[r²SCAN] (1 1 1)-oriented Mn₂CuAl surface (Fm3̄m): surface formation energy = 1.91 J/m²
[r2SCAN+rVV10] (1 0 0)-oriented monoclinic RhBi₂ surface, alternative termination: surface formation energy = 1.04 J/m²
[r²SCAN] (0001)-oriented Ni₂Pd₂Au surface (P3̄m1): surface formation energy = 1.26 J/m²
[r2SCAN+rVV10] GeTa₂O₇ (P4₂/mmc): volumetric mass density = 7.23 g/cm3, E_hull (compound itself excluded from the hull) = 230 meV per atom, cohesive energy per atom = 6.60 eV atom⁻¹